Simulation summary

Bi2Se (P-3m1) by rev-vdW-DF2 → E_f -0.21 eV/atom
BaAg4Ga2 (Cmmm) by DFT (r2SCAN) → E_f -0.23 eV/atom
Ca23Hf4GeO32 (Cm) by r2SCAN0 → E_f -3.27 eV/atom
potassium cadmium zinc phosphide KCd2Zn2P3 (R-3m) by DFT (r2SCAN) → E_f -0.30 eV/atom
Ga8P8TeSe31 (P1) by optB86b-vdW → E_f -0.22 eV/atom
Zr-Pd-Sn compound ZrPdSn (Pnma) by DFT (r2SCAN) → E_f -0.72 eV/atom
In2(CN2)3 (R-3c) by DFT (r2SCAN) → E_f -0.04 eV/atom
palladium telluride Pd3Te2 (Cmcm) by DFT (PBEsol) → E_f -0.35 eV/atom